DFT results

Compound  Space group  Functional  Remark  Result
tetragonal AuBa4Pt2  I-42d, #122  r²SCAN  metallic, and in good metals electrons carry most of the heat  Pugh ratio (K/G) 2.59; compressional wave velocity 2.45 km s⁻¹; v_t 1.24 km s⁻¹; average speed of sound 1.39 km s⁻¹; Debye temperature T_D 128 K; minimum lattice contribution to the thermal conductivity 0.26 W/mK
Ni8ZnP2  P-1  r²SCAN  -  bulk modulus B 201 GPa
hexagonal Cs2Pt  P63/mmc, #194  r²SCAN  -  Cs 5p orbital occupancy per atom 5.9; band center ε_5p − E_VBM of occupied Cs states -9.01 eV; Pt 5d orbital occupancy per atom 9.7; band center ε_5d − E_VBM of occupied Pt states -0.22 eV
orthorhombic Ag6SnTe4  Fmm2, #42  r2SCAN+rVV10  -  elastic tensor component C44 11.4 GPa; elastic tensor component C55 12.6 GPa; elastic tensor component C66 17.3 GPa
orthorhombic Ge2LiSr  Pnma, #62  r²SCAN  -  average atomic basin volume of lithium from Bader analysis 3.9 Å^3; average atomic basin volume of strontium from Bader analysis 20.5 Å^3; average atomic basin volume of germanium from Bader analysis 34.1 Å^3
monoclinic Ca2O6PaRb3  C2/m, #12  r²SCAN  -  ΔE_hull 0.0 meV/atom; cohesive energy of the solid 5.32 eV per atom; crystallographic density D_x 5.26 g/cm3; formation enthalpy with spin-orbit coupling -2.848 eV per atom
monoclinic Cl3HLa2  C2/m, #12  r2SCAN+rVV10  -  Cl 3p orbital occupancy per atom 5.3; band center ε_3p − E_VBM of occupied Cl states -5.83 eV
monoclinic Ag2AlCr2S6  C2/m, #12  r²SCAN  -  elastic tensor component C46 1.7 GPa
trigonal O6PtRhSb  P-31c, #163  r²SCAN  -  elastic tensor component C11 392 GPa; elastic tensor component C12 169 GPa; elastic tensor component C13 155 GPa; elastic tensor component C33 229 GPa; elastic tensor component C44 127 GPa; elastic tensor component C15 -8.4 GPa
trigonal Co2Eu3H12  P-3m1, #164  r²SCAN  -  atomic volume 10 Å3/atom
orthorhombic Ca5N5Nb  Pbcm, #57  r2SCAN shifted to the HSE06 gap  -  refractive index in the long-wavelength limit 2.35; ion-clamped dielectric constant 5.50; n at 589 nm 2.50; zero-frequency electronic birefringence Δn(0) 0.032; birefringence at 589 nm 0.049; direct absorption onset at α = 1 μm⁻¹ 2.81 eV
Mg3MnRh4  Pmmm  r²SCAN  -  elastic tensor component C44 53.4 GPa; elastic tensor component C55 88.5 GPa; elastic tensor component C66 89.9 GPa